DFT results

Task: estimate the DFT (PBEsol) result for ordered Hf₀.₂₅Zr₀.₇₅O₂ (space group P4̄m2) (+1% [110] uniaxial strain).
Answer: atomic volume 11.1 Å^3/atom